First-principles data

ωB97M-V/SMD//B3LYP-D4 gives the aqueous reaction H2O + Ti(NH2)3(NHTi(NH2)3) → Ti(NH2)4 + Ti(OH)(NH2)3 (undissociated molecules at 1 mol/L in pure water, no explicit solvent) (remark: checked against only a few measurements) a change in Gibbs energy on reaction at 25 °C of -93.4 kJ/mol and an electronic reaction energy of -76.7 kJ/mol.

ωB97M-V/SMD//B3LYP-D4 predicts that the H2O2 + SiF(OH)2(OSiH3) reaction yielding SiF(OH)2(OOH) + SiH3(OH) in water (undissociated species, c = 1 mol/L, pure H2O as implicit solvent only) (remark: checked against only a few measurements) has a change in Gibbs energy on reaction at 25 °C of 33.7 kJ/mol and an electronic reaction energy of 35.1 kJ/mol.

ωB97M-V/SMD//B3LYP-D4 predicts that the HF + SiH(OH)3 reaction yielding SiF(OH)3 + H2 in water (undissociated species, c = 1 mol/L, pure H2O as implicit solvent only) (remark: checked against only a few measurements; the continuum hydrates HF too weakly) has a change in Gibbs energy on reaction at 25 °C of -122.5 kJ/mol and an electronic reaction energy of -116.9 kJ/mol.

ωB97M-V/C-PCM//B3LYP-D4 predicts that the aqueous reaction H2O + [PH(O)2(OPH(O)(OH))]⁻ → PH(O)(OH)2 + [PH(O)2(OH)]⁻ (undissociated species, c = 1 mol/L, pure H2O as implicit solvent only) (remark: checked against only a few measurements) has a change in Gibbs energy on reaction at 25 °C of 7.0 kJ/mol.

r²SCAN-D4/SMD//B3LYP-D4 gives the formation of GeF(OH)2(OOH) and Ge(OH)4 from H2O2 and Ge(OH)3(OGeF(OH)2) in an aqueous medium (undissociated species, c = 1 mol/L, pure H2O as implicit solvent only) (remark: checked against only a few measurements) a change in Gibbs energy on reaction at 25 °C of 14.7 kJ/mol.

LC-ωPBE-D3(BJ)/SMD//B3LYP-D4 gives the CH3C(O)OOH + SiH(OH)(GeH3)(SiH3) reaction yielding CH3COOH + Si(OH)2(GeH3)(SiH3) in water (undissociated species, c = 1 mol/L, pure H2O as implicit solvent only) (remark: checked against only a few measurements) a change in Gibbs energy on reaction at 25 °C of -437.7 kJ/mol.

DLPNO-CCSD(T)/CBS//B3LYP-D4 plus ωB97M-V/SMD solvation gives the aqueous reaction H3PO4 + In(OH)2(NH2)(H2O) → NH3 + P(O)(OH)2(OIn(OH)2(H2O)) (undissociated molecules at 1 mol/L in pure water, no explicit solvent) (remark: checked against only a few measurements) a change in Gibbs energy on reaction at 25 °C of -8.4 kJ/mol.

r²SCAN-D4/SMD//B3LYP-D4 predicts that the PH(O)(OCH2CH3)2 + H2O reaction yielding CH3CH2OH + PH(O)(OH)(OCH2CH3) in water (undissociated species, c = 1 mol/L, pure H2O as implicit solvent only) (remark: checked against only a few measurements) has a change in Gibbs energy on reaction at 25 °C of -3.9 kJ/mol.

ωB97M-V/SMD//B3LYP-D4 gives the aqueous reaction HCl + Ge(OH)3(OGeF(OH)2) → GeFCl(OH)2 + Ge(OH)4 (undissociated molecules at 1 mol/L in pure water, no explicit solvent) (remark: checked against only a few measurements) a change in Gibbs energy on reaction at 25 °C of -29.1 kJ/mol and an electronic reaction energy of -23.9 kJ/mol.

ωB97M-V/SMD//B3LYP-D4 predicts that the H2O + SiF(OH)2(NHSiH3) reaction yielding SiH3(NH2) + SiF(OH)3 in water (undissociated species, c = 1 mol/L, pure H2O as implicit solvent only) (remark: checked against only a few measurements) has a change in Gibbs energy on reaction at 25 °C of -35.7 kJ/mol and an electronic reaction energy of -18.3 kJ/mol.

LC-ωPBE-D3(BJ)/SMD//B3LYP-D4 gives the H2O2 + SiH3(GeH3) reaction yielding H2O + SiH2(OH)(GeH3) in water (undissociated species, c = 1 mol/L, pure H2O as implicit solvent only) (remark: checked against only a few measurements) a change in Gibbs energy on reaction at 25 °C of -407.7 kJ/mol.

ωB97M-V/C-PCM//B3LYP-D4 predicts that the formation of As(OH)3 and Si(OH)4 from H2O and Si(OH)3(OAs(OH)2) in an aqueous medium (undissociated species, c = 1 mol/L, pure H2O as implicit solvent only) (remark: checked against only a few measurements) has a change in Gibbs energy on reaction at 25 °C of -6.6 kJ/mol.

r²SCAN-D4/SMD//B3LYP-D4 gives the H2O2 + GeH2(GeH3)2 reaction yielding GeH2(OOH)(GeH3) + GeH4 in water (undissociated species, c = 1 mol/L, pure H2O as implicit solvent only) (remark: checked against only a few measurements) a change in Gibbs energy on reaction at 25 °C of 14.4 kJ/mol.

DLPNO-CCSD(T)/CBS//B3LYP-D4 plus ωB97M-V/SMD solvation predicts that the aqueous reaction H3PO4 + Si(OH)3(OSiF2(OSi(OH)3)) → SiF2(OSi(OH)3)(OP(O)(OH)2) + Si(OH)4 (undissociated species, c = 1 mol/L, pure H2O as implicit solvent only) (remark: checked against only a few measurements) has a change in Gibbs energy on reaction at 25 °C of 14.3 kJ/mol.

LC-ωPBE-D3(BJ)/SMD//B3LYP-D4 predicts that the aqueous process yielding Ge(OH)3(OC(O)(CH3)) + SiH3(OH) from CH3COOH + Ge(OH)3(OSiH3) (undissociated species, c = 1 mol/L, pure H2O as implicit solvent only) (remark: checked against only a few measurements) has a change in Gibbs energy on reaction at 25 °C of 15.0 kJ/mol.

r²SCAN-D4/SMD//B3LYP-D4 gives the aqueous reaction SiF4 + NH3 → HF + SiF3(NH2) (undissociated molecules at 1 mol/L in pure water, no explicit solvent) (remark: checked against only a few measurements; the continuum hydrates HF too weakly) a change in Gibbs energy on reaction at 25 °C of 49.4 kJ/mol.

ωB97M-V/C-PCM//B3LYP-D4 gives the Si(CH3)2(NH2)(NHSiH3) + H2O reaction yielding Si(OH)(CH3)2(NH2) + SiH3(NH2) in water (undissociated species, c = 1 mol/L, pure H2O as implicit solvent only) (remark: checked against only a few measurements) a change in Gibbs energy on reaction at 25 °C of -45.1 kJ/mol.

LC-ωPBE-D3(BJ)/SMD//B3LYP-D4 gives H3PO4 + Si(OH)3(OAl(OH)2(H2O)) → P(O)(OH)2(OAl(OH)2(H2O)) + Si(OH)4 (in aqueous solution) (undissociated species, c = 1 mol/L, pure H2O as implicit solvent only) (remark: checked against only a few measurements) a change in Gibbs energy on reaction at 25 °C of -22.6 kJ/mol.

DLPNO-CCSD(T)/CBS//B3LYP-D4 plus ωB97M-V/SMD solvation predicts that the aqueous reaction HCl + In(OH)2(OInF(OH)(H2O))(H2O) → InFCl(OH)(H2O) + In(OH)3(H2O) (undissociated molecules at 1 mol/L in pure water, no explicit solvent) (remark: checked against only a few measurements) has a change in Gibbs energy on reaction at 25 °C of -50.2 kJ/mol.

r²SCAN-D4/SMD//B3LYP-D4 gives the aqueous reaction H2O + H16OSi10 (SMILES O[SiH]1[SiH]2[SiH2][SiH]3[SiH2][SiH]([SiH2]2)[SiH2][SiH]1[SiH2]3) → H18O2Si10 (SMILES O[SiH](O)[SiH]1[SiH2][SiH]2[SiH2][SiH2][SiH2][SiH]([SiH2]2)[SiH2]1) (undissociated species, c = 1 mol/L, pure H2O as implicit solvent only) (remark: checked against only a few measurements) a change in Gibbs energy on reaction at 25 °C of -53.5 kJ/mol.

r²SCAN-D4/SMD//B3LYP-D4 predicts that the aqueous reaction H2O + Sn(OH)2(CH3)(OSn(OH)3) → Sn(OH)3(CH3) + Sn(OH)4 (undissociated molecules at 1 mol/L in pure water, no explicit solvent) (remark: checked against only a few measurements) has a change in Gibbs energy on reaction at 25 °C of -4.8 kJ/mol.

ωB97M-V/SMD//B3LYP-D4 predicts that the aqueous reaction H2O + H8O12Si4 (SMILES O[Si]1(O)O[Si](O)(O)O[Si](O)(O)O[Si](O)(O)O1) → Si(OH)3(OSi(OH)2(OSi(OH)2(OSi(OH)3))) (undissociated species, c = 1 mol/L, pure H2O as implicit solvent only) (remark: checked against only a few measurements) has a change in Gibbs energy on reaction at 25 °C of 18.2 kJ/mol and an electronic reaction energy of -14.0 kJ/mol.

ωB97M-V/C-PCM//B3LYP-D4 gives the H2O2 + GeH(OH)2(SiH3) reaction yielding H2O + Ge(OH)3(SiH3) in water (undissociated species, c = 1 mol/L, pure H2O as implicit solvent only) (remark: checked against only a few measurements) a change in Gibbs energy on reaction at 25 °C of -377.0 kJ/mol.

ωB97M-V/SMD//B3LYP-D4 predicts that the aqueous reaction H2O + [BF(OH)2(OSiH3)]⁻ → [BF(OH)3]⁻ + SiH3(OH) (undissociated molecules at 1 mol/L in pure water, no explicit solvent) (remark: checked against only a few measurements) has a change in Gibbs energy on reaction at 25 °C of 6.8 kJ/mol and an electronic reaction energy of 20.6 kJ/mol.

LC-ωPBE-D3(BJ)/SMD//B3LYP-D4 gives the formation of B(OH)3 and Si(OH)4 from H2O and Si(OH)3(OB(OH)2) in an aqueous medium (undissociated species, c = 1 mol/L, pure H2O as implicit solvent only) (remark: checked against only a few measurements) a change in Gibbs energy on reaction at 25 °C of -10.7 kJ/mol.

LC-ωPBE-D3(BJ)/SMD//B3LYP-D4 predicts that the transformation of Si(OH)3(OHf(OH)3) into Si(OH)3(OP(O)(OH)2) by aqueous H3PO4 with release of Hf(OH)4 (undissociated species, c = 1 mol/L, pure H2O as implicit solvent only) (remark: checked against only a few measurements) has a change in Gibbs energy on reaction at 25 °C of 22.6 kJ/mol.

r²SCAN-D4/SMD//B3LYP-D4 predicts that the B(OH)2(NHBH2) + HF reaction yielding BH2(NH2) + BF(OH)2 in water (undissociated species, c = 1 mol/L, pure H2O as implicit solvent only) (remark: ωB97M-V favors borates' fluorination far too much, to judge by measurements; the continuum hydrates HF too weakly) has a change in Gibbs energy on reaction at 25 °C of -64.5 kJ/mol.

DLPNO-CCSD(T)/CBS//B3LYP-D4 plus ωB97M-V/SMD solvation gives the aq. reaction yielding H2O + Si(OH)(OSiH3)2(OP(O)(OH)2) from H3PO4 + Si(OH)2(OSiH3)2 (undissociated species, c = 1 mol/L, pure H2O as implicit solvent only) (remark: checked against only a few measurements) a change in Gibbs energy on reaction at 25 °C of 3.9 kJ/mol.

r²SCAN-D4/SMD//B3LYP-D4 gives the aqueous reaction H13FSi9 (SMILES F[Si]12[SiH2][SiH]3[SiH2][SiH]([SiH2][SiH]1[SiH2]3)[SiH2]2) + H2O2 → H13FOSi9 (SMILES F[Si]12O[SiH2][SiH]3[SiH2][SiH]([SiH2][SiH]1[SiH2]3)[SiH2]2) + H2O (undissociated species, c = 1 mol/L, pure H2O as implicit solvent only) (remark: checked against only a few measurements) a change in Gibbs energy on reaction at 25 °C of -497.7 kJ/mol.

PBE0-D3(BJ)/SMD//B3LYP-D4 predicts that H2O2(aq) + Y(OH)2(OSi(OH)3)(H2O)(aq) → Y(OH)2(OOH)(H2O)(aq) + Si(OH)4(aq) (undissociated species, c = 1 mol/L, pure H2O as implicit solvent only) (remark: checked against only a few measurements) has a change in Gibbs energy on reaction at 25 °C of 13.3 kJ/mol.

LC-ωPBE-D3(BJ)/SMD//B3LYP-D4 gives the aqueous reaction H2O2 + GeCl(OH)2(OGeH3) → GeCl(OH)2(OOH) + GeH3(OH) (undissociated molecules at 1 mol/L in pure water, no explicit solvent) (remark: checked against only a few measurements) a change in Gibbs energy on reaction at 25 °C of 25.8 kJ/mol.

PBE0-D3(BJ)/SMD//B3LYP-D4 predicts that [Al(OH)3(NH2)]⁻ + H2O2 → [Al(OH)3(OOH)]⁻ + NH3 (in water) (undissociated species, c = 1 mol/L, pure H2O as implicit solvent only) (remark: checked against only a few measurements) has a change in Gibbs energy on reaction at 25 °C of -66.9 kJ/mol.